α-cristobalite SiO2(101) with a single-silanol density of 4.9 nm⁻², band of the rock of CH3 bonded to N (mixed with the antisymmetric deformation of CH3 bonded to N; the highest in wavenumber of 3 such; 2 modes per cell) at the reacting site after the step O-Mo(NMe2)3* → O-MoH(NMe2)2* + MeN=CH2 (earlier: Mo(NMe2)4 binds at O-H and loses NMe2 as HNMe2), 1.6 nm² per periodic cell by rev-vdW-DF2 (remark: not checked against measurements; the product may have lower forms) → infrared intensity (per cell, field normal to the surface) 4.6 km/mol